Calculated properties

Q: What does DFT-LDA give for Fr₂NiH₄ in I4/mmm, tetragonal (pressure: 4.5 GPa) (remark: doubtful)?
A: The hole mass (harmonic mean over directions) is 5.009 m_e.

Q: What does DFT (PBEsol) give for Ba₂AgSbO₆ in I4/m, tetragonal (+2.4% axial strain in the [001] direction) (remark: doubtful: two programs disagree under PBEsol)?
A: The hole mass (harmonic mean over directions) is 3.395 m_e.

Q: What does hybrid DFT (HSE06) give for Ba₂SiTeSe₃ in P2₁/m, monoclinic (remark: doubtful)?
A: The hole mass (harmonic mean over directions) is 0.734 m_e.

Task: estimate the DFT (r2SCAN) result for Al₆BAs₇ in R3m, rhombohedral.
Answer: hole mass (harmonic mean over directions) 0.229 m_e